At the HSEsol level, a 2D form of rhombohedral SrGe₂As₂ [No. 166] (3 layers) shows an ionization potential of 4.04 eV.